Simulation summary

r2SCAN run on copper substituting for nickel at the coincidence interface of NiAl(110) with body-centered cubic tantalum (110), one solute atom per 0.70 nm², with Ta strained 0.1% and 0.1% to fit a 2:3 surface-cell match at 0° rotation (remark: not checked against measurements; an idealized interface, with no sites tried inside the Ta; the conductor would break within itself first) finished: surface segregation energy (bulk NiAl substitutional site → Ta fracture face, negative if segregation is favored) = 0.41 eV
r2SCAN run on substitutional Sn on Ni sites at the NiAl(110)/O-terminated α-quartz SiO2(0001) coincidence interface, one impurity atom per 1.74 nm², near-coincidence match of 15:8 surface cells, in-plane rotation 30°, misfit accommodated by straining SiO2 2.9% and 0.8% (remark: not checked against measurements; an idealized interface, with no sites tried inside the SiO2; the partner has distorted; the conductor would break within itself first; the fracture surfaces are metastable; the bare oxygen-rich face may have a lower form) finished: free-surface segregation energy from a substitutional site in bulk NiAl (negative if bound), solute on the NiAl fracture surface = -5.13 eV